Calculated properties

NO adsorbate layer on the mixed Mo–N termination of β-Mo2N(001), cell cross-section 1.08 nm^2
functional: optB88-vdW//rev-vdW-DF2
remark: not checked against measurements; the surface itself rearranges
integral adsorption energy per adsorbate at 13.9 nm⁻² (negative if bound): -2.38 eV
integral adsorption energy per adsorbate at 14.8 nm⁻² (negative if bound): -2.21 eV
integral adsorption energy per adsorbate at 16.7 nm⁻² (negative if bound): -1.97 eV

hydroxylated (0001) surface of α-Al2O3 with a bridging OH density of 15.3 nm⁻², S atom (in CH3O3S; bonded to 3 O and C; accepting 2 H bonds from O) of the adsorbed product of the step OH* + MeSO3H → O3SMe* + H2O, adsorption density 0.73 nm⁻²
functional: r²SCAN+rVV10
remark: the product may have lower forms
distance from S to its nearest bonded O neighbour: 1.45 Å
longest S–O bond length: 1.52 Å
bonded S–C distance: 1.76 Å
minimum H···A hydrogen-bond distance with this atom as acceptor A and O as donor: 2.58 Å
vertical distance above the highest heavy atom of the adsorbate-free surface: 1.8 Å

WCl5 adsorbed on Si(100)-(2×1), with one H on each dimer atom, coverage 0.85 per nm², intact
functional: r²SCAN+rVV10
shortest interfacial W-H bond, adsorbate W to substrate H: 1.92 Å
largest adsorption-induced change in W-Cl bond length: 0.057 Å

protolytic elimination of HCl from InCl3 + HCOOH to form In(HCOO)Cl2 in the gas phase
functional: transition-state theory with Eckart tunneling on r²SCAN-D4//ωB97X-D3(BJ)
remark: the same calculation in ωB97M-V missed its lab check on rates; overstated, as the saddle lies below the reactants
log10(k∞/cm³ molecule⁻¹ s⁻¹) at 100 °C: -12.4
log10(k∞/cm³ molecule⁻¹ s⁻¹) at 200 °C: -12.7
log10(k∞/cm³ molecule⁻¹ s⁻¹) at 300 °C: -12.9
log10(k∞/cm³ molecule⁻¹ s⁻¹) at 400 °C: -13.0

hydroxylated monoclinic ZrO2(-111), with 4.5 bridging OH per nm², reaction O-H* + HfCp(NMe2)3 → O-Hf(C5H5)(NMe2)2* + HNMe2 (HfCp(NMe2)3 = (cyclopentadienyl)tris(dimethylamido)hafnium), 1.33 nm² cell
functional: rev-vdW-DF2//r²SCAN+rVV10
remark: not checked against measurements
E(adsorbed products) − E(separated reactants): -3.54 eV
reaction energy between isolated reactants and isolated products: -2.31 eV
ΔE_des (gaseous product): 1.23 eV

Ru(0001) (clean surface), Cl atom (bonded to Ta) of intact adsorbed TaCl5, adsorption density 0.99 nm⁻²
functional: r²SCAN on r²SCAN+rVV10 geometries
Bader charge on Cl in the ground state: -0.57 e

gas-phase reaction MoCl4(NMe2) → MoCl4 + NMe2
functional: a collision-limit estimate on r²SCAN-D4//PBE0-D3(BJ)
remark: not checked against measurements
upper bound on log10(k∞/s⁻¹) at 200 °C: -0.6
upper bound on log10(k∞/s⁻¹) at 300 °C: 2.7
upper bound on log10(k∞/s⁻¹) at 400 °C: 5.0

reduced-density amorphous InGaZnO4 (ρ = 4.75 g cm⁻³), Zn atom (bonded to 4 O; 3.88 Å from the defect) at an O vacancy (charge +2; the missing O was bonded to 2 In and 1 Ga; nearest metals In at 2.1 Å, In at 2.3 Å, Ga at 2.7 Å, Ga at 3.3 Å and Ga at 3.9 Å)
functional: HSE06 on r²SCAN geometries
remark: such values missed their lab check; a learned potential made the glass
⁶⁷Zn NMR quadrupolar coupling parameter C_Q: -27.3 MHz

non-crystalline Si3N4 with 4.3 surface NH2 and 4.3 surface NH per square nanometer, reaction [CHO2]* + MoCl5 → Cl* + [CHO2]MoCl4 at a full inhibitor layer of HCOOH (bound by HCOOH + NH2* → CHO2* + NH3; 4.3 per nm²), less one molecule per cell,, 10 Pa gas pressure, 1.16 nm² cell
functional: transition-state theory on HSE06-D3(BJ)//r²SCAN+rVV10
remark: not checked against measurements; an unconfirmed saddle; its edge-sharing tetrahedra may be unusually reactive; one patch of a glass that a learned potential made; the slab has a lower form; with estimated vibrations
common logarithm of the forward reaction rate coefficient (per second, from the adsorbed state) at 400 °C: -0.8

Mo (space group Im-3m), in shear on (110) along [001], other stresses relaxed
functional: r²SCAN
strain energy at 1.4% shear strain: 1.0 meV per atom
strain energy at 3.5% shear strain: 6.1 meV per atom
strain energy at 7% shear strain: 24.8 meV per atom
strain energy at 10.5% shear strain: 55.4 meV per atom
strain energy at 14% shear strain: 96.8 meV per atom
strain energy at 17.5% shear strain: 147.7 meV per atom

third transition state in the aqueous cleavage of the Ge-N bond of Ge(OH)3-NH2 (a cluster model of the oxidised surface of a nitride of Ge) by H2O2 (keeping its O-O bond), 3 further explicit waters, etchant at 1 mol/L, associative path; at this point: 3 H transfers
functional: ωB97M-V/SMD//B3LYP-D4
Wiberg bond index of the Ge–N bond to the leaving group: 0.44
intrinsic atomic orbital partial charge on the central germanium atom: 1.64 e
leaving-nitrogen IAO charge: -0.74 e

bare C54-phase TiSi2(001), reaction [C6H6N]* + Ru(tmm)(CO)3 → [C6H6N]Ru(tmm)(CO)2* + CO (Ru(tmm)(CO)3 = tricarbonyl(trimethylenemethane)ruthenium) at a full inhibitor layer of aniline (bound by aniline → C6H6N* + H*; 4.5 per nm²), less one molecule per cell,, simulation cell cross-section 1.57 nm²
functional: rev-vdW-DF2//r²SCAN+rVV10
remark: not checked against measurements; from a constrained structure, not a true saddle; the slab has a lower form
apparent activation energy relative to the separated reactants: 2.72 eV
activation barrier from the adsorbed state: 3.28 eV

gas-phase reaction MoOF4 + Si(NH2)(OSiH3)3 → Mo(OSi(OSiH3)3)(NH2)F4, second reactant: a molecular model of an amino group on oxide; surface modeled: silicon oxynitride
functional: ωB97X-D3(BJ)
entropy of reaction at 298 K and 1 bar: -202.4 J/(mol K)
reaction zero-point energy change ΔE_ZPE: 8.6 kJ mol⁻¹

the reaction Hf(N(CH3)2)2* + H* → Hf(N(CH3)2)* + HN(CH3)2* on Si-terminated HfSi(210) (axes b < c < a)
functional: harmonic transition-state theory on RPBE//rev-vdW-DF2
remark: no saddle was found on the path
300 °C reverse rate constant per site at unit coverages, log10(k/s⁻¹): 8.0

reaction BCl2Br(g) + e⁻ → BCl2(g) + Br⁻(g)
functional: ωB97M-V//ωB97X-D3(BJ)
remark: not checked against measurements
thermochemical reaction threshold ΔE(0 K): 1.05 eV

the gas-phase dissociation MgClBr⁻ → MgBr + Cl⁻
functional: ωB97M-V//ωB97X-D3(BJ)
remark: not checked against measurements
E_diss at 0 K: 2.20 eV

F at the Σ11 (113)[1-10] symmetric tilt grain boundary in fcc Rh, Rh-site substitution, solute areal density 2.78 nm⁻²
functional: LAK + Landauer transport
remark: the same calculation in r2SCAN missed its lab check on pure metals' clean boundaries
solute contribution to the specific grain boundary resistance: 0.136 fΩ m²
Sharvin-corrected specific resistance: 0.322 fΩ m²
average reflection probability R: 43.4 %
Landauer conductance per unit area: 1.349 ×10¹⁵ S/m²

gaseous SF4Cl, name: chlorotetrafluorosulfur
functional: ωB97X-D3(BJ)
widest angle at sulfur between two S–F bonds: 177 degrees

monoclinic hafnium(IV) oxide (space group P21/c), O-site C paired with Hf-site Lu, charge +3, at a 3-fold site of O, C1 symmetry, local vibrational mode: the 2nd highest of 3, an asymmetric O-C-O stretch
functional: HSE06 at r²SCAN's lattice
remark: its lab check passed, but had no case like this; the structure may be metastable in r2SCAN
mode frequency (harmonic): 1239 cm-1

HF/wz-ZnO(10-10) adsorption system (3.0 molecules nm⁻², initially bare surface), removal of one surface atom as ZnF2(g), 1.34 nm^2 surface supercell
functional: RPBE//r²SCAN+rVV10
remark: not checked against measurements; an upper bound
energy required for removal at the least strongly held site found, any ligands being taken from the surface: 2.16 eV

monoclinic gallium sesquioxide, O-site As, charge 0, spin 1/2, on the O site with 3 Ga at a mean 1.91 Å, about Cs symmetry, nucleus: As with 3 Ga at 2.26 to 2.34 Å, part of the defect and with the most spin
functional: DD-PBE0 on HSE06 geometries
remark: this charge is never the stable one
⁷⁵As nuclear quadrupole coupling constant: 260 MHz
net spin within the atom's Voronoi cell: 0.606 electrons

defect of charge +2 consisting of holes self-trapped as a peroxide in an amorphous oxide of indium, gallium and zinc in the atomic ratio 2:1:2, on atoms within a few Å of an O site at the top of the valence band, originally bonded to Zn at 1.91 Å, Zn at 1.95 Å, In at 2.04 Å, Zn at 2.22 Å, Fermi level at the conduction band minimum, against the perfect film
functional: r²SCAN
remark: a learned potential made the glass; not checked against measurements, and a related check on crystals missed; one site in one model; the holes would rather be in the valence band
formation energy in charge state +2: 3.05 eV

protolytic elimination of HF from HfF4 + HCl to form HfClF3 in the gas phase
functional: ωB97X-D3(BJ)
entropy of reaction at 298 K and 1 bar: 9.4 J/(mol K)
reaction zero-point energy change ΔE_ZPE: 4.6 kJ mol⁻¹

Hf(NMe2)4 adsorbed on Ge(100)-(2×1), with one Cl on each dimer atom, coverage 0.78 × 10¹⁴ cm⁻², molecular state
functional: HSE06-D3//r²SCAN+rVV10
remark: not checked against measurements; the gap nearly closes, so it's sensitive to the cell and method; at best metastable, as a reacted form is lower in r2SCAN+rVV10
adsorption energy (negative if bound): -0.65 eV

rutile TiO2 with 1 Zn for Ti and 1 O vacancy in 16 formula units, lowest arrangement found, stress-free, space group Cm, the ideal rutile cell's axes a ≤ b, single domain at 0 K and fixed strain
functional: r²SCAN+rVV10 with PBEsol's Born charges and ε∞
remark: this method missed its lab check; the cell is polar, so this may be a frozen ferroelectric's response; undoped rutile TiO2 comes out much too soft
isotropic average of the static dielectric tensor: 254
static dielectric tensor component εaa: 206
static permittivity εb: 206
zero-frequency relative permittivity for E ∥ c: 350

an isolated pair of neutral Li and Ba atoms, lowest electronic state found, relative to the separate atoms
functional: scalar-relativistic CCSD(T)
remark: not checked against measurements
potential energy of interaction with the atoms 0.1 Å apart: 11100.7 eV
potential energy of interaction with the atoms 0.125 Å apart: 7686.1 eV
potential energy of interaction with the atoms 0.15 Å apart: 5626.7 eV
potential energy of interaction with the atoms 0.2 Å apart: 3323.4 eV
potential energy of interaction with the atoms 0.25 Å apart: 2096.8 eV
potential energy of interaction with the atoms 0.3 Å apart: 1391.7 eV

Si(OEt)4 adsorbed on bare NiSi(010), in the setting Pnma, whose b is the shortest axis, coverage 0.44 × 10¹⁴ cm⁻², molecular state
functional: r²SCAN+rVV10
remark: the thin slab distorts; the surface is metastable, as it has a lower form
Q_Bader(adsorbate), net: -0.10 e
work function change upon adsorption: -1.32 eV

TiN(100) (clean surface), reaction RuCp2 → C10H9Ru* + H* (by C-H scission, with the H going to the surface's N; RuCp2 = bis(cyclopentadienyl)ruthenium) at a full inhibitor layer of butylphosphonic acid (bound by BuPO3H2 → PC4H10O3* + ½ H2; 5.6 per nm²), less one molecule per cell,, simulation cell cross-section 1.78 nm²
functional: rev-vdW-DF2//r²SCAN+rVV10
remark: not checked against measurements; a structure isn't fully relaxed; from a constrained structure, not a true saddle
apparent activation energy relative to the separated reactants: 4.72 eV
activation barrier from the adsorbed state: 5.26 eV
shift of the transition-state energy by the inhibitor, inhibited less uninhibited surface, each at its best site: 4.30 eV

gaseous SiFCl2I, name: dichlorofluoroiodosilane
functional: r²SCAN-D4//ωB97X-D3(BJ)
IE_ad: 9.81 eV

the reaction SiH4* + Cl* → SiH3* + HCl* on Si-terminated NbSi2(10-12)
functional: optB88-vdW//rev-vdW-DF2
remark: the same calculation in rev-vdW-DF2 missed its lab check; only an estimate, as no saddle converged
barrier height from the separately adsorbed reactants: 1.39 eV

cleavage of adsorbed SiI2N(C(CH3)(NCH3))(CH3) into surface-bound N,N'-dimethylacetamidinate and SiI2 on the silicon-terminated (011) face of IrSi (axes chosen so that b < a < c), Me-amd: N,N'-dimethylacetamidinate
functional: harmonic transition-state theory on rev-vdW-DF2
remark: this method missed its lab check on barriers
log10 of the forward rate constant in s⁻¹ at 200 °C: 6.5
log10 of the forward rate constant in s⁻¹ at 300 °C: 7.4
log10 of the forward rate constant in s⁻¹ at 400 °C: 8.1
300 °C reverse rate constant per site at unit coverages, log10(k/s⁻¹): 4.0

Hf2Pd (space group I4/mmm)
functional: RPBE
cell parameter a: 3.307 Å
cell parameter along the c axis: 11.037 Å
measured: a = 3.251, c = 11.061 Å (C11b)